DFT results

HSE06 ΔSCF on r²SCAN+rVV10 geometries run on α-cristobalite SiO2(101) with 4.9 single silanols per nm², O atom (in C4H12NOSi; bonded to H and Si; accepting an H bond from O, donating an H bond to O) of the adsorbed product of the step O-SiH2(NHtBu)* + OH → O-SiH(NHtBu)(OH)* + H (earlier: SiH2(NHtBu)2 binds at O-H and loses NHtBu as tBuNH2), coverage 0.61 per nm² (remark: its lab check passed, but had no case like this; the product may have lower forms) finished: core-level O 1s binding energy (from the vacuum level of the adsorbate-free surface, calibrated to one measured line) = 538.01 eV, core-level O 1s binding-energy shift (relative to the substrate's own line) = 0.06 eV
r²SCAN ΔSCF on r²SCAN+rVV10 geometries run on amorphous HfO2 surface at a coverage of 6.7 OH per nm², surface O atom (bonded to 2 Hf, and to C of the adsorbate; 2.2 Å below the adsorbate-free surface's top heavy atom) beside intact adsorbed CH2, θ = 0.84 nm⁻² (remark: its lab check passed, but had no case like this; one small patch, and a learned potential made the glass; at best metastable, as a reacted form is lower; a bond of the surface opens) finished: core-level O 1s binding energy (from the vacuum level of the adsorbate-free surface, calibrated to one measured line) = 535.48 eV, core-level O 1s binding-energy shift (relative to the substrate's own line) = 1.13 eV, initial-state part of the O 1s shift (relative to the substrate's own line) = 0.72 eV, final-state (screening) part of the O 1s shift (relative to the substrate's own line) = 0.41 eV